Ti2VIr3 (space group P4/mmm) / PET-OMAD-S (machine-learned potential) / frequency of the lowest Γ-point optical mode (negative values denote imaginary frequencies) 57.37 cm^-1
BaMnPtO6 (space group P312) / GGA-PBEsol / frequency of the lowest Γ-point optical mode (negative values denote imaginary frequencies) 86.80 cm^-1
Ba2CrO3F (space group P4/nmm) / PET-OMat-S (machine-learned potential) / frequency of the lowest Γ-point optical mode (negative values denote imaginary frequencies) 30.93 cm^-1
Sr2PtSn6 (space group P-3m1) / PET-MAD-S 1.6 (machine-learned potential) / frequency of the lowest Γ-point optical mode (negative values denote imaginary frequencies) 13.52 cm^-1
MnAlSi (space group P4/nmm) / r²SCAN (remark: doubtful) / frequency of the lowest Γ-point optical mode (negative values denote imaginary frequencies) 179.9 cm^-1
La2Rh3Zn (space group P6_3/mmc) / PET-OMat-S (machine-learned potential) / frequency of the lowest Γ-point optical mode (negative values denote imaginary frequencies) 21.44 cm^-1
Ba4SbI5 (space group C2/m) / GGA-PBEsol / frequency of the lowest Γ-point optical mode (negative values denote imaginary frequencies) 13.52 cm^-1
Mg5ZnGa6 (space group Immm) / SevenNet-l3i5 (machine-learned potential) / frequency of the lowest Γ-point optical mode (negative values denote imaginary frequencies) 31.71 cm^-1
RuNi2Ga3 (space group P4/mmm) / MACE-MPA-0 (machine-learned potential) / frequency of the lowest Γ-point optical mode (negative values denote imaginary frequencies) 83.87 cm^-1
SrMg2Rh2 (space group P4/mbm) / PET-MAD-S 1.6 (machine-learned potential) / frequency of the lowest Γ-point optical mode (negative values denote imaginary frequencies) -34.91 cm^-1
Sc2Se3 (space group P-3m1) / rev-vdW-DF2 / frequency of the lowest Γ-point optical mode (negative values denote imaginary frequencies) 62.38 cm^-1
PtNi2Cu5 (space group I4/mmm) / MACE-MPA-0 (machine-learned potential) / frequency of the lowest Γ-point optical mode (negative values denote imaginary frequencies) 100.4 cm^-1